SCAN predicts that Nb2Ni3Si4 [P-3m1] has a density of states within about 0.2 eV of the Fermi level of 0.364 states/eV per atom.